Computed values

| Formula | Space group | System | Functional | Result |
|---|---|---|---|---|
| Ni₄Au₃ | I4/mmm | - | GGA-PBEsol | average DOS within approximately ±0.2 eV of the Fermi level 1.231 states/eV per atom; spin polarisation of the electronic states near the Fermi level -68.08 %; highest spin moment of any atom 0.533 μB |
| HfSn₂ | P6₄22 | - | GGA-PBEsol | average DOS within approximately ±0.2 eV of the Fermi level 0.397 states/eV per atom |
| Nb₃VMoC₅ | Cm | - | r²SCAN | E_form -0.5 eV per atom |
| In₄Al₃Sb₇ | R3m | R3m-type order, 43% pairs of dissimilar atoms | r²SCAN | V/N 33 Å3/atom |
| CaCrRh₂ | P4/mmm | external pressure of 9 GPa | HSE | theoretical energy gap 0.0 eV |
| Hf₂MnIr₂NiAl₂ | P-4m2 | - | r²SCAN | softest optical mode frequency at q = 0 (negative if unstable) 98.05 cm⁻¹ |
| Ti₅Ir₆Cu | Immm | - | r2SCAN+rVV10 | E_form -0.8 eV per atom |
| FeCo₂Ni₅ | Cmmm | - | HISS | average DOS within approximately ±0.2 eV of the Fermi level 0.280 states/eV per atom; spin polarisation of the electronic states near the Fermi level -29.57 %; highest spin moment of any atom 3.328 μB |